{"compound": "monoclinic Bi5SbS4Te5", "space_group": "Cm, no. 8", "method": "LDA", "remark": "doubtful: it includes the strain energy of another functional's geometry", "energy of formation [eV/atom]": -0.21}
{"compound": "tetragonal Pb3SnSe3Te", "space_group": "P4mm, no. 99", "method": "TPSS", "remark": "doubtful: it includes the strain energy of another functional's geometry", "energy of formation [eV/atom]": -0.52}
{"compound": "monoclinic Sc4FeGa", "space_group": "C2/c, no. 15", "method": "PBEsol", "energy of formation [eV/atom]": -0.31}
{"compound": "hexagonal ScPd6Sn2", "space_group": "P-62m, no. 189", "method": "SevenNet-0 (machine-learned potential)", "energy of formation [eV/atom]": -0.60}
{"compound": "tetragonal YPd5Sn", "space_group": "P4/mmm, no. 123", "method": "HSE06", "energy of formation [eV/atom]": -0.91}
{"compound": "Pd3PtAu2Zn2", "space_group": "I4mm", "method": "PET-OMat-S (machine-learned potential)", "energy of formation [eV/atom]": -0.36}
{"compound": "orthorhombic Ti5W", "space_group": "Cmmm, no. 65", "method": "r²SCAN-L", "energy of formation [eV/atom]": 0.05}
{"compound": "orthorhombic HfZr2TiS8", "space_group": "C222, no. 21", "method": "SCAN", "remark": "doubtful: it includes the strain energy of another functional's geometry", "energy of formation [eV/atom]": -1.60}
{"compound": "FePt2Ni", "space_group": "I-4m2", "method": "AM05", "remark": "doubtful: it includes the strain energy of another functional's geometry", "energy of formation [eV/atom]": -0.13}
{"compound": "orthorhombic KSnH", "space_group": "Ama2, no. 40", "method": "LDA", "remark": "doubtful: it includes the strain energy of another functional's geometry", "energy of formation [eV/atom]": -0.24}
{"compound": "monoclinic Cd4Pt4Si3Ge", "space_group": "Pm, no. 6", "method": "OFR2", "remark": "doubtful: it includes the strain energy of another functional's geometry", "energy of formation [eV/atom]": -0.37}
{"compound": "orthorhombic TaVSi", "space_group": "Pnma, no. 62", "method": "SCAN+rVV10", "remark": "doubtful: it includes the strain energy of another functional's geometry", "energy of formation [eV/atom]": -0.63}